Calculated properties

DFT-r2SCAN gives Pd_Al at the (112)[1-10] symmetric tilt grain boundary in θ-CuAl2 (solute on the Al site 0.9 Å away from the interface plane, boundary area of 0.83 nm² per solute atom) (remark: not checked against measurements) an E_seg relative to a substitutional site in bulk CuAl2 (negative if bound) of -0.76 eV.
HSE06 on r2SCAN geometries gives an O atom (bonded to 1 In and 3 Zn; 3.12 Å from the defect) at an O vacancy with one H 3.4 Å away (charge -1; as H on metal; the missing O was bonded to 1 Ga and 2 Zn; the metals nearest to the vacant site are Zn at 1.6 Å, Zn at 1.7 Å, Zn at 2.1 Å, Zn at 2.2 Å and Zn at 3.3 Å) in amorphous In-Ga-Zn-O (In:Ga:Zn = 1:1:4) (remark: such values missed their lab check; a learned potential made the glass; it may ionize in a larger cell; metals trap two of the electrons, and in HSE06 such forms are almost never as stable as charge +1; includes a lasting rearrangement of the glass) an electric quadrupole coupling constant C_Q of the O-17 nucleus of -2.79 MHz.
r2SCAN+rVV10 gives the band of the Ga-O stretch of O bonded to Ga and W (mixed with the W-O stretch of O bonded to Ga and W; one mode per cell) at the reacting site after the step O-H* + O-WF5* → (O)2WF4* + HF (earlier: WF6 binds at O-H and loses F as HF) on amorphous InGaZnO4 slab bearing 6.9 OH per square nanometer of surface (1.2 nm² supercell) (remark: such values missed their lab check in r2SCAN+rVV10; one small patch, and a learned potential made the glass; the product may have lower forms) an ω_harm of 495 cm-1 and a harmonic frequency with H replaced by D of 496 cm-1.
rev-vdW-DF2 predicts that a PtSSe (Se-Pt-S from the bottom) on PtS2 bilayer as its top layer slides from the AbC AbC into the AbC BcA stacking (stacking order: bottom → top, anions: uppercase, in-plane lattices: strained to match) (remark: not checked against measurements) has a lattice constant of 3.585 Å, a change in the electrostatic potential discontinuity, top-side minus bottom-side vacuum of -72.4 mV and a switchable out-of-plane polarization P_2D (half the absolute change in dipole per area) of 0.320 pC/m.
HISS predicts that the Au_Hf defect in ordered Hf0.5Zr0.5O2 (space group Pc, No. 7) (total magnetic moment 1 μB for q = 0 and 0 μB for q = -1) (remark: such barriers missed their lab check, and real ones can be far lower) has an activation barrier for capture of an electron at charge 0, Marcus model of 2.21 eV.
harmonic transition-state theory on rev-vdW-DF2 gives N2H4* → NH2NH* + H* on Mo(321) precovered with 3.6 N(CH3)2/nm² (1.11 nm² surface supercell) (remark: this method missed its lab check on clean surfaces' barriers; any barrier to entering the layer is left out) a log10 of the reactive sticking coefficient at 300 °C, neglecting site blocking by the layer of 0.0.
PBEsol ΔSCF on r2SCAN+rVV10 geometries gives a surface Ta atom (bonded to 5 O, and to Cl of the adsorbate; 1.9 Å below the adsorbate-free surface's top heavy atom) beside intact adsorbed HfCl4 on amorphous Ta2O5 bearing 4.7 OH groups per square nanometer (θ = 0.79 nm⁻²) (remark: its lab check passed, but had no case like this; one small patch, and a learned potential made the glass; the surface is metastable, as it has a lower form; less sure for a transition metal in a compound) a Ta 4f7/2 binding energy shift relative to the substrate peak of -0.05 eV.
rev-vdW-DF2 gives the reaction MoOCl4* + H* → MoOCl3* + HCl* on Mo/Si-terminated tetragonal MoSi2(110) (remark: this method puts whole depositions too far uphill) a ΔE_rxn (species adsorbed separately) of 0.42 eV.
HSE06 on r2SCAN geometries gives an H atom (of a hydroxyl; nearest O at 1.010 and 1.49 Å; its O has Zn at 2.00 Å (which has 4 O), In at 2.16 Å (6 O), In at 2.29 Å (5 O)) at interstitial H (charge -1; as a hydroxyl; nearest metals Zn at 2.5 Å, Zn at 2.6 Å, Zn at 2.6 Å, Ga at 2.7 Å and In at 2.7 Å) in amorphous In-Ga-Zn-O (In:Ga:Zn = 2:1:3) (remark: such values missed their lab check, which had only other elements; a learned potential made the glass; it may ionize in a larger cell; metals trap two of the electrons, and in HSE06 such forms are almost never as stable as charge +1) a ²H C_Q of 0.170 MHz and an electric field gradient asymmetry parameter of 0.01.
B3LYP-D4/C-PCM gives the first transition state in the aqueous cleavage of the Hf-O bond of Hf(OH)3-OY(OH)2(H2O) (a cluster model of doped or mixed HfO2) by HF with H3O⁺ (3 further explicit waters, etchant at 1 mol/L, its parts already together, a path on which the metal first binds the new group; at this point: Hf-F forms) an abs(ν_imag) of 78 cm-1.
transition-state theory on PBEsol with r2SCAN+rVV10's prefactor predicts that an individual Ag adatom at the Au(111) B-step with triangular microfacets (remark: the same calculation in r2SCAN+rVV10 missed its lab check on barriers) has an intralayer hop rate per path on the terrace, 25 °C of 5e+10 s⁻¹.
BEEF-vdW on rev-vdW-DF2 geometries gives an ordered monolayer of the sulfonic acid C4H10O3S (R-SO3H → RSO3* + ½ H2, R = butyl) on clean rhodium (111) surface (remark: this kind of calculation missed its lab check) a coverage Γ of lowest E per molecule (tested at 3.22, 4.02 and 4.6) of 4.02 molecules/nm².
LAK on r2SCAN geometries gives Zn2SnO4 (P4122) doped to 1.5×10²¹ cm⁻³ with Ge on the Sn sublattice (12.5% of sites) (non-SOC calculation, ordered array of neutral impurities, host at its undoped r2SCAN lattice constants) (remark: the same calculation in HSE06 missed its lab check) a computed doping-induced band gap change between the host-like band edges of -0.033 eV.
PBEsol (partly with r2SCAN force constants) + T-matrix and Boltzmann transport predicts that the Ir_Ga defect in zinc-blende GaAs (charge state +1, 1 unpaired electron, free-carrier scattering neglected, defect concentration 1 × 10²⁰ cm⁻³) (remark: the same calculation in r2SCAN missed its lab check on dopants that give free carriers; the defect's scattering is probably a little low; leaves out scattering by the defect's spin or reorientation; rough, as its electronic state depends on the k-points) has a relative reduction in κph (300 K) of 59 % and a thermal resistivity increment ΔW (300 K) of 40 m K/kW.
rev-vdW-DF2 gives an ordered monolayer of the amine C12H27N (R-NH2 → RNH2*, R = dodecyl) on clean titanium (0001) surface (surface density 5.39 molecules per nm², 2 in each cell) (remark: r2SCAN+rVV10's magnetism here may be an artefact; without spin, though the layer may be magnetic) a count of tail torsion angles in the gauche state of 0 per cell, a ⟨N_bonds⟩ (molecule–surface) of 1 per molecule and a mean bond length between adsorbate N and surface Ti of 2.27 Å.
r2SCAN-D4//ωB97X-D3(BJ) predicts that the gas-phase formation of SnBrCl and BBr2Cl from SnCl2 and BBr3 via ligand exchange (remark: not checked against measurements) has an enthalpy change at 298 K from the separated reactants to the singlet activated complex of step 1 of 2 of -13.6 kJ mol⁻¹.
r2SCAN on PBEsol geometries predicts that the amorphous phase of Ti45C30N25 (generated by melt quenching) (remark: some light atoms bonded to each other; a learned potential made the glass) has a density of states at the Fermi level of 0.35 states/(eV atom).
r2SCAN on r2SCAN+rVV10 geometries predicts that an N atom (in C12H33HfN4, which has no bond to the surface; bonded to 2 C and Hf; one of 3 alike) of reacted Hf(NEtMe)4 (turned into C12H33HfN4 (with H from the slab, with no bond to the surface)) on Ru(0001) fully covered with fcc-site H (θ = 0.63 nm⁻²) (remark: other products may be lower) has a net Bader charge of the nitrogen atom in the ground state of -1.29 e and a peak-to-peak variation of the initial-state nitrogen 1s shift among like atoms of 0.41 eV.
r2SCAN-D4/SMD//B3LYP-D4 gives the OH⁻-induced splitting of the Al–O bond in a water-solvated aluminum silicate cluster (Al(OH)2(H2O)-OSi(OH)3) (hydrolysis reaction, 3 additional explicit waters, etchant concentration 1 mol/L) (remark: this method missed its lab check; the metal has fewer neighbors than in many solids, so may react far more easily than its film; the metal may hold too few waters; ωB97M-V's barriers on metals are below measured ones; forms with a further bridge, which can be much lower, were left out) an effective activation Gibbs energy at 25 °C (maximum rise above the lowest preceding minimum, reactants included) of 54.0 kJ mol⁻¹ and a log10(k_Eyring/s⁻¹) per bond at 25 °C with 1 mol/L etchant of 3.3.
one-shot HSE06 on r2SCAN+rVV10 orbitals and geometries predicts that a free-standing (111) film of 6 cation layers cut from cubic (fluorite, Fm-3m) CeO2 (1×2 cell, bare, doped with 2 Gd for Ce and 1 O vacancy per 102 Å² cell, dopants in the outermost cation layer) (remark: not checked against measurements; one-shot gaps come out too wide in this compound; the k-mesh can miss a band edge; 4f levels left out) has an E_vac − E_CBM at the surface near the dopants of 2.45 eV, an electron affinity of the far surface of 2.76 eV and a computed energy gap (counting any surface states) of 4.37 eV.
r2SCAN+rVV10//rev-vdW-DF2 gives the reaction CH2C(C)CH* → CH2CC* + CH* on Al/Cu-terminated η2-CuAl(001) (axes b < c < a) (remark: the same calculation in rev-vdW-DF2 missed its lab check) an activation energy from the adsorbed reactant of 1.37 eV.
DFT-r2SCAN predicts that an extra Zr atom in amorphous Ti42Si8N50 (relaxed from the largest voids, mean over sites) (remark: a learned potential made the glass) has a Bader charge of Zr at the saddle point of the lowest-barrier hop of 1.99 e, an atomic volume of Zr from Bader analysis, saddle point of the easiest hop of 12.8 Å³, a magnetic moment of Zr at the easiest hop's saddle of 0 Bohr magnetons and a NN distance of Zr (saddle point, lowest-barrier hop) of 2.06 Å.
DFT-r2SCAN gives O_i near the SiO2/Si0.75Ge0.25(001) interface, Si0.75Ge0.25 strained to Si (2.5 Å into the Si0.75Ge0.25 from interface 1, bonded to 2 Si at charge 0, Fermi level at the VBM of Si0.75Ge0.25, against O2 molecules) (remark: one site in one model; not converged with the cell's size; not checked against measurements) a formation energy of the 0 charge state of -3.30 eV.
HSE06-D3(BJ) gives the band of the Si-O stretch of O bonded to Hf and Si (mixed with the Hf-O stretch of O bonded to Hf and Si; one mode per cell) at the reacting site after the step O-HfCl3* + H2O2 → O-HfCl2(OOH)* + HCl (earlier: HfCl4 binds at O-H and loses Cl as HCl) on α-cristobalite SiO2(101) surface with 4.9 single silanol groups per nm² (1.6 nm² supercell) (remark: not checked against measurements; the product may have lower forms) an infrared band strength per cell for out-of-plane polarisation of 370 km/mol.